Simulation summary

Compound & Space group & Case & Method & Remark & Result \\
\hline
Nb$_3$MoO$_6$ & R3, rhombohedral & - & PBEsol+DMFT & - & highest long-lived on-site d-electron moment in the paramagnetic (PM) phase 0.314 Bohr magnetons; maximum instantaneous local moment of a d shell 1.619 Bohr magnetons; quasiparticle mass enhancement 1.283 \\
CaCuAl & P-62m & - & PET-MAD-S 1.6 (machine-learned potential) & without LO-TO splitting & top zone-centre optical mode 287 1/cm \\
MgAgZn & I4mm & - & PBEsol & - & atomic volume 16.5 Å^3/atom \\
SnSi4C3Ge2 & Cm & - & PET-OMAD-S (machine-learned potential) & without LO-TO splitting & top zone-centre optical mode 787 1/cm \\
stannite-type Cu$_2$ZnSiTe$_4$ & - & - & PET-OMat-S (machine-learned potential) & - & frequency of the lowest Γ-point optical mode (negative values denote imaginary frequencies) 53.06 1/cm \\
BaHfSbP & Cm, monoclinic & - & SevenNet-l3i5 (machine-learned potential) & - & atomic volume 28.6 Å^3/atom \\
TaPt5 & C2/m & -1.5% biaxial strain in the (001) plane & r2SCAN & - & unit-cell edge length a 8.854 Å; unit-cell parameter b 3.839 Å; c-axis length 5.708 Å; mass per unit volume 20.86 g/cc; mean nearest-neighbour (NN) spacing 2.729 Å; shortest Pt–neighbor distance in the first coordination shell 2.723 Å \\
Y2Cu2Sn & Cmmm & - & GAM & - & calculated E$_{gap}$ 0.00 eV \\
AuAg$_2$In & I-4m2, tetragonal & - & PET-OMat-S (machine-learned potential) & - & frequency of the lowest Γ-point optical mode (negative values denote imaginary frequencies) 67.31 1/cm \\
CaC2-type yttrium dicarbide & - & uniaxial strain ∥ [110]: +1% & HSE06 & without LO-TO splitting & top zone-centre optical mode 1721 1/cm \\
NaLuBi$_2$O$_6$ & R3, rhombohedral & - & r2SCAN & - & enthalpy of formation -1.88 eV per atom \\
CsRb$_3$K$_2$As$_2$ & P3m1, trigonal & P = 1 GPa & HISS & - & calculated direct band gap 1.009 eV \\